{"formula": "fluorinated monoclinic HfO2(001), with 7.6 bridging F per nm²", "case": "surface Hf atom (bonded to 4 O and 2 F, and to O of the adsorbate; 1.0 Å below the adsorbate-free surface's top heavy atom) beside intact adsorbed MeOH, coverage 0.95 per nm²", "xc": "r2SCAN ΔSCF on r2SCAN+rVV10 geometries", "remark": "its lab check passed, but had no case like this; one of several forms of this termination; the surface is metastable, as it has a lower form; less sure for a transition metal in a compound", "binding energy offset of the hafnium 4f7/2 photoemission peak from the substrate's own peak [eV]": 0.15, "Hf 4f7/2 BE shift from the substrate line (initial-state part only) [eV]": -0.17, "relaxation contribution to the Hf 4f7/2 chemical shift with respect to the substrate peak [eV]": 0.32}